DFT results

When an O atom (of a hydroxyl; neighbours Ga at 1.87 Å (which has 4 O), Zn at 2.01 Å (5 O); H at 0.968 Å; 0.97 Å from the defect) at interstitial H (charge -1; as a hydroxyl; nearest metals Ga at 2.4 Å, Zn at 2.5 Å, Ga at 2.6 Å, Zn at 2.6 Å and Zn at 3.0 Å) in low-density amorphous InGaZnO₄ (5.24 g/cm³) is calculated with r2SCAN meta-GGA (remark: such values missed their lab check; a learned potential made the glass; metals trap two of the electrons, and in HSE06 such forms are almost never as stable as charge +1; includes a lasting rearrangement of the glass), the electric quadrupole coupling constant C_Q of the O-17 nucleus is -6.75 MHz and the electric-field-gradient (EFG) asymmetry η is 0.67.